First-principles data

Q: What does r2SCAN+rVV10//rev-vdW-DF2 give for the dissociation of adsorbed Mo(C2H5)Cl3 into adsorbed Mo(C2H4)Cl3 and H on Mo(110) (remark: the same calculation in rev-vdW-DF2 missed its lab check; a bond is so stretched that an adsorbate may be little more than its pieces)?
A: The energy barrier for the surface reaction from the adsorbed initial state is 0.53 eV.

Q: What does rev-vdW-DF2 give for the dissociation step *CH2NH2 → *CH2 + *NH2 on the (10-15) facet of Ru (remark: this method missed its lab check)?
A: The energy barrier for the surface reaction from the adsorbed initial state is 1.09 eV.